Computed values

When Be on Ga's site next to Si on Ga's site in wurtzite GaN in P63mc (in its lowest form at each charge) is calculated with r²SCAN (remark: not checked against measurements), the defect relaxation volume for q = 0 is -12.3 Å³, the strain derivative of the formation energy in charge state 0 under tensile biaxial strain in the (001) plane is 246 meV/%, the strain derivative of the defect formation energy for uniaxial stress along [100] (tensile strain positive), charge state 0, minimum over defect orientations is 80 meV/% and the strain sensitivity of the defect formation energy under [100] uniaxial tensile stress, signed maximum over orientations (q = 0) is 85 meV/%.
We ran DD-r2SCAN on the Cl-vacancy pair (ClO–VO) in theta-Al₂O₃ (lowest-energy structure on the migration pathway) (remark: a rival form or path lies close; not checked against measurements) and found that its trace of the relaxation volume tensor for q = +1, EF at the VBM is 6.7 Å³ and its defect relaxation volume in charge state +1 at EF = E_CBM is 13.9 Å³.
When the As-Mg pair (AsGa–MgGa) in cubic GaAs (charge-state-specific ground-state geometry) is calculated with r²SCAN, the trace of the relaxation volume tensor for q = +1, EF at the VBM is 12.2 Å³, the defect relaxation volume in charge state +1 at EF = E_CBM is 30.0 Å³, the min. slope of formation energy vs. (001) biaxial tensile strain across orientational variants of the defect, q = +1, EF = VBM is -68 meV/%, the max. slope of formation energy vs. (001) biaxial tensile strain across orientational variants of the defect, q = +1, EF = VBM is -61 meV/%, the strain derivative of the defect formation energy for uniaxial stress along [110] (tensile strain positive), charge state +1, EF at the VBM, minimum over defect orientations is -33 meV/% and the formation energy change per unit tensile strain under [110] uniaxial stress, highest value over orientations, q = +1, EF at the valence band maximum is -29 meV/%.
We ran r²SCAN on the C-Li pair (C_{Si}–Liᵢ) in quartz (SiO₂) in P3₂21, #154 (charge-state-specific ground-state geometry) (remark: not checked against measurements) and found that its trace of the relaxation volume tensor for q = +1, EF at the VBM is -25.0 Å³, its defect relaxation volume in charge state +1 at EF = E_CBM is -10.1 Å³, its sensitivity of the defect formation energy to biaxial tensile strain in the (001) plane, charge state +1, electron chemical potential at the VBM is 95 meV/%, its strain derivative of the defect formation energy for uniaxial stress along [100] (tensile strain positive), charge state +1, EF at the VBM, minimum over defect orientations is 15 meV/% and its formation energy change per unit tensile strain under [100] uniaxial stress, highest value over orientations, q = +1, EF at the valence band maximum is 52 meV/%.
We ran DD-r2SCAN on the Hf-Li pair (HfAl–LiAl) in wurtzite AlN in P6₃mc, #186 (charge-state-specific ground-state geometry) (remark: not checked against measurements) and found that its trace of the relaxation volume tensor for q = +1, EF at the VBM is 11.1 Å³, its defect relaxation volume in charge state +1 at EF = E_CBM is 18.1 Å³, its sensitivity of the defect formation energy to biaxial tensile strain in the (001) plane, charge state +1, electron chemical potential at the VBM is -235 meV/%, its strain derivative of the defect formation energy for uniaxial stress along [100] (tensile strain positive), charge state +1, EF at the VBM, minimum over defect orientations is -85 meV/% and its formation energy change per unit tensile strain under [100] uniaxial stress, highest value over orientations, q = +1, EF at the valence band maximum is -81 meV/%.
We ran HSE on the Sc-Ta pair (ScHf–TaHf) in ordered Hf₀.₅Zr₀.₅O₂ in Pc, #7 (atomically ordered alloy, global-minimum geometry for each charge state q) (remark: not checked against measurements) and found that its defect relaxation volume for q = 0 is -3.2 Å³, its strain derivative of the formation energy in charge state 0 under tensile biaxial strain in the (001) plane is 59 meV/% and its formation energy change per unit tensile strain under [100] uniaxial stress, defect charge 0 is 12 meV/%.
When Al on Si's site next to Ti on Hf's site in HfSiO4 in I41/amd (in its lowest form at each charge) is calculated with r²SCAN (remark: not checked against measurements), the trace of the relaxation volume tensor for q = +1, EF at the VBM is -1.4 Å³ and the defect relaxation volume in charge state +1 at EF = E_CBM is 2.6 Å³.
We ran r²SCAN on Au on Si's site next to Bi on Si's site in diamond cubic Si in Fd-3m (in its lowest form at each charge) (remark: the spin is unsure) and found that its trace of the relaxation volume tensor for q = +1, EF at the VBM is 19.2 Å³, its defect relaxation volume in charge state +1 at EF = E_CBM is 16.3 Å³, its min. slope of formation energy vs. (001) biaxial tensile strain across orientational variants of the defect, q = +1, EF = VBM is -189 meV/%, its max. slope of formation energy vs. (001) biaxial tensile strain across orientational variants of the defect, q = +1, EF = VBM is -61 meV/%, its strain derivative of the defect formation energy for uniaxial stress along [110] (tensile strain positive), charge state +1, EF at the VBM, minimum over defect orientations is -105 meV/% and its formation energy change per unit tensile strain under [110] uniaxial stress, highest value over orientations, q = +1, EF at the valence band maximum is 19 meV/%.
We ran r²SCAN on the Hf-vacancy pair (HfLa–VLa) in hexagonal La₂O₃ (charge-state-specific ground-state geometry) (remark: not checked against measurements) and found that its defect relaxation volume for q = 0 is 4.1 Å³, its strain derivative of the formation energy in charge state 0 under tensile biaxial strain in the (001) plane is -82 meV/%, its strain derivative of the defect formation energy for uniaxial stress along [100] (tensile strain positive), charge state 0, minimum over defect orientations is -22 meV/% and its strain sensitivity of the defect formation energy under [100] uniaxial tensile stress, signed maximum over orientations (q = 0) is -12 meV/%.
We ran r²SCAN on the La-Ta pair (LaHf–TaHf) in ferroelectric orthorhombic HfO₂ (charge-state-specific ground-state geometry) (remark: not checked against measurements) and found that its trace of the relaxation volume tensor for q = -3, EF at the VBM is 18.4 Å³ and its defect relaxation volume in charge state -3 at EF = E_CBM is 13.1 Å³.
We ran r²SCAN on a N interstitial defect (Nᵢ) in HfB₂ in P6/mmm, #191 (energetically preferred site, N with 2 neighboring B) (remark: rough, from a coarse k-mesh) and found that its relaxation volume is 10.7 Å³.
We ran r²SCAN on Li on Mg's site next to Na on Mg's site in MgO in Fm-3m (in its lowest form at each charge) (remark: the pair may not be bound; not checked against measurements) and found that its trace of the relaxation volume tensor for q = -2, EF at the VBM is 7.2 Å³, its defect relaxation volume in charge state -2 at EF = E_CBM is -12.4 Å³, its min. slope of formation energy vs. (001) biaxial tensile strain across orientational variants of the defect, q = -2, EF = VBM is -109 meV/%, its max. slope of formation energy vs. (001) biaxial tensile strain across orientational variants of the defect, q = -2, EF = VBM is -101 meV/%, its strain derivative of the defect formation energy for uniaxial stress along [110] (tensile strain positive), charge state -2, EF at the VBM, minimum over defect orientations is -56 meV/% and its formation energy change per unit tensile strain under [110] uniaxial stress, highest value over orientations, q = -2, EF at the valence band maximum is -48 meV/%.
When the N-Y pair (NO–YGe) in α-quartz GeO₂ in P3₁21, #152 (charge-state-specific ground-state geometry) is calculated with DD-r2SCAN (remark: not checked against measurements), the defect relaxation volume for q = 0 is 22.4 Å³.
When the Mg-O pair (MgC–OC) in cubic diamond (C) (charge-state-specific ground-state geometry) is calculated with HSE (remark: the spin is unsure), the defect relaxation volume for q = 0 is 11.9 Å³, the minimum dE_f/dε over defect orientations for biaxial tensile strain in the (001) plane, charge state 0 is -683 meV/%, the largest (most positive or least negative) strain derivative of the formation energy among defect orientations, (001) biaxial tension, q = 0 is -486 meV/%, the strain derivative of the defect formation energy for uniaxial stress along [110] (tensile strain positive), charge state 0, minimum over defect orientations is -361 meV/% and the strain sensitivity of the defect formation energy under [110] uniaxial tensile stress, signed maximum over orientations (q = 0) is -199 meV/%.
When the N-N pair (N_{C}–Nᵢ) in 4H-SiC in P6₃mc, #186 (charge-state-specific ground-state geometry) is calculated with r²SCAN (remark: not checked against measurements), the defect relaxation volume for q = 0 is 9.2 Å³, the strain derivative of the formation energy in charge state 0 under tensile biaxial strain in the (001) plane is -277 meV/%, the strain derivative of the defect formation energy for uniaxial stress along [100] (tensile strain positive), charge state 0, minimum over defect orientations is -179 meV/% and the strain sensitivity of the defect formation energy under [100] uniaxial tensile stress, signed maximum over orientations (q = 0) is 24 meV/%.